CaCu6As2 in P4/mmm, neutral antisite As on the Cu sublattice (AsCu) (12-fold site), 36-atom supercell, referenced to the pure elements / HSE06 hybrid DFT (remark: doubtful: it includes the strain energy of another functional's geometry) / defect formation energy -0.59 eV
NbSn2S3Se3 in P3m1, Te at the Se position (TeSe) (site 1 of 3), on 1 of 12 sublattice sites / rVV10 / N(E) within ~0.4 eV of E_F 0.291 states/eV per atom
La2Pd2In in P4/mbm / DFT-LDA / N(E) within ~0.4 eV of E_F 0.675 states/eV per atom
Ta3W2Mo2 in P-1, (0 1 0) surface, 11.9-Å-thick slab / r2SCAN meta-GGA (remark: doubtful: a label or description may not fit the structure that was computed) / work function φ 4.40 eV
LaGa3 in C2/m, (0 0 1) surface, 6.9-Å-thick slab / DFT (PBEsol) / surface energy per unit area 1.12 J m⁻²
IrPTe in Pca21, (0 1 0) surface, 18.2-Å-thick slab / SCAN+rVV10 / valence band maximum below the vacuum level 5.16 eV
WIr3 in Pm-3m, neutral O in an interstitial position (O_i), 32-atom simulation cell / DFT (PBEsol) / N(E) within ~0.4 eV of E_F 0.688 states/eV per atom
Ti5RuFe4 in P4/mmm / DFT (PBEsol) / N(E) within ~0.4 eV of E_F 0.475 states/eV per atom
Ca3Pd2 in P4/mbm, (1 0 1) surface, 14.5-Å-thick slab / HSE06 hybrid DFT / N(E) within ~0.2 eV of E_F 0.445 states/eV per atom
Mg3BN3 in P4/mmm, Co at the B position (CoB), on 1 of 8 sublattice sites / HSE06 hybrid DFT (remark: doubtful: a hybrid seldom loses a moment, so this one has probably kept a false state from its start) / theoretical largest energy gap near the Fermi level 1.989 eV / theoretical highest occupied to lowest unoccupied eigenvalue gap 0.000 eV / total spin moment per cell 0.000 μ_B / largest single-site spin moment (m_max) 1.803 μ_B
ZnIn4P4S in R3m, (11-20) surface, 8.2-Å-thick slab / r2SCAN meta-GGA / surface energy per unit area 0.64 J m⁻²
HfZrSe2Te2 in P3m1, neutral vacancy on the Zr sublattice (VZr) (site 1 of 2), 48-atom simulation cell / r2SCAN-L (remark: doubtful: the cell, or its vacuum, may be too small for this result) / N(E) within ~0.4 eV of E_F 0.222 states/eV per atom